Calculated properties

Q: What does rev-vdW-DF2 give for RuOF4 on NH/Ru(0001) at a precoverage of 7.9 NH/nm² (1.02 nm² cell) (remark: the layer rearranges into a higher form than its reference, and a lower one may exist)?
A: The Bader net charge Q_ads is -1.89 e, the adsorption-induced work function change is 1.56 eV and the highest harmonic vibrational frequency of the adsorbate is 561 1/cm.

Task: estimate the rev-vdW-DF2 result for Si2Cl6 on Ni-terminated δ-Ni2Si(100) (b < a < c setting) with 13.4 Si nm⁻² preadsorbed (1.05 nm² cell).
Answer: Bader net charge Q_ads -0.07 e, adsorption-induced work function change -0.11 eV and highest harmonic vibrational frequency of the adsorbate 583 1/cm